DFT results

## HfO2 in Pca21, interstitial H next to interstitial O, charge 0, spin 1/2, about C1 symmetry, nucleus: Hf with 7 O at 2.02 to 2.24 Å, 2.08 Å from the atom with the most spin
HSE06 results
remark: this charge is never the stable one; the electron may be partly the host's own
N↑ − N↓ in the atom's Voronoi cell: -0.014 electrons
site-projected net spin of s character (PAW sphere): -0.001 electrons
p-orbital spin population in the atom's PAW sphere: -0.001 electrons
d-orbital spin population in the atom's PAW sphere: -0.013 electrons

## 3C-SiC in F-43m, B on Si's site, 3C polytype, charge 0, spin 1/2, about C3v symmetry, nucleus: Si with 4 C at 1.88 to 1.91 Å, 4.9 Å from the atom with the most spin, mean of 3 alike
r²SCAN on HSE06 geometries results
N↑ − N↓ in the atom's Voronoi cell: 0.009 electrons

## diamond cubic silicon, pair made of the H interstitial and the Fe interstitial, charge +2, spin 3/2, about Cs symmetry, nucleus: Si with 1 H at 1.59 Å, 3 Si at 2.34 to 2.41 Å and 1 Fe at 2.47 Å, 2.47 Å from the atom with the most spin
DD-PBE0 on HSE06 geometries results
N↑ − N↓ in the atom's Voronoi cell: 0.017 electrons

## α-quartz SiO2 in P3221, B on Si's site, charge 0, spin 1/2, about C1 symmetry, nucleus: Si with 4 O at 1.61 Å, 4.14 Å from the atom with the most spin
r²SCAN on HSE06 geometries results
N↑ − N↓ in the atom's Voronoi cell: 0.001 electrons

## monoclinic zirconium dioxide in P2_1/c, substitutional Fe on the Zr site, charge -1, spin 5/2, about C1 symmetry, nucleus: Fe with 6 O at 1.96 to 2.34 Å, part of the defect and with the most spin
r²SCAN on HSE06 geometries results
N↑ − N↓ in the atom's Voronoi cell: 4.192 electrons

## β-Si3N4 in P63/m, O on N's site, charge -2, spin 1/2, on the N site with 3 Si at a mean 1.74 Å, about C1 symmetry, nucleus: Si with 4 N at 1.71 to 1.74 Å, 5.1 Å from the atom with the most spin
PBEsol on HSE06 geometries results
remark: this charge is never the stable one
N↑ − N↓ in the atom's Voronoi cell: 0.008 electrons

## beta-gallium(III) oxide in C2/m, substitutional Co on the Ga site, charge -1, spin 3/2, on the Ga site with 6 O at a mean 2.00 Å, about Cs symmetry, nucleus: O with 3 Ga at 1.84 to 2.03 Å and 1 Co at 2.09 Å, 2.09 Å from the atom with the most spin, mean of 3 alike
r²SCAN on HSE06 geometries results
N↑ − N↓ in the atom's Voronoi cell: 0.040 electrons

## sinoite (disilicon dinitride oxide), pair made of the H interstitial and a missing Si atom, charge -2, spin 1/2, about C1 symmetry, nucleus: Si with 1 O at 1.63 Å and 3 N at 1.70 to 1.75 Å, 1.7 Å from the atom with the most spin
r²SCAN on HSE06 geometries results
N↑ − N↓ in the atom's Voronoi cell: 0.013 electrons

## zinc-blende SiGe in F-43m, Cu on Si's site, an ordered alloy, charge 0, spin 1/2, about Cs symmetry, nucleus: Ge with 4 Si at 2.40 to 2.41 Å, 3.95 Å from the atom with the most spin
PBEsol on HSE06 geometries results
remark: not the lowest state that a search found; not HSE06's ground state; probably depends on the cell's size; a mean over unlike nuclei or directions; sensitive to the k-mesh
N↑ − N↓ in the atom's Voronoi cell: 0.026 electrons

## zinc-blende GaAs in F-43m, F on As's site, charge +1, spin 1/2, about Cs symmetry, nucleus: Ga with 3 As at 2.40 to 2.42 Å, 4.21 Å from the atom with the most spin
r²SCAN on HSE06 geometries results
remark: this charge is never the stable one
N↑ − N↓ in the atom's Voronoi cell: 0.077 electrons

## alpha-gallium nitride, pair made of a missing Ga atom and substitutional B on the Ga site, charge -1, spin 1, about C1 symmetry, nucleus: Ga with 4 N at 1.92 to 1.95 Å, 3.98 Å from the atom with the most spin
r²SCAN on HSE06 geometries results
N↑ − N↓ in the atom's Voronoi cell: -0.004 electrons